DFT results

ZnTe0.378S0.622 (F-43m), random alloy by r²SCAN+rVV10 => heat of mixing 50.9 meV atom⁻¹, symmetric Margules parameter W 0.433 eV per shared site, density 4.96 g/cc, relative volume of mixing ΔV_mix/V_Vegard -0.2 %